According to LDA, CuAuIn4 (P4/mmm) (remark: doubtful: it includes the strain energy of another functional's geometry) has a formation energy of -0.16 eV per atom.
At the PBEsol level, rhombohedral CdHgZn5S7 (R3m, No. 160) shows a formation energy of -0.69 eV per atom.
According to optB86b-vdW, orthorhombic Nb8Sn (Fmmm, No. 69) (remark: doubtful: it includes the strain energy of another functional's geometry) has a formation energy of -0.04 eV per atom.
According to PET-MAD-S 1.6 (machine-learned potential), orthorhombic Pb4SeS2Te (Pmmm, No. 47) has a formation energy of -0.60 eV per atom.